{"compound": "Hf1 Zn3(100) surface", "space_group": "Cmcm", "method": "r²SCAN", "specific surface energy [J/m2]": 1.44}
{"compound": "Cl6 Hg1 Re1(101̄4) surface", "space_group": "R3̄", "method": "r2SCAN+rVV10", "specific surface energy [J/m2]": 0.29}